## Zr2Nb3Fe [R-3m]
GGA-PBEsol results
DOS near E_F (about ±0.4 eV): 0.935 states/eV per atom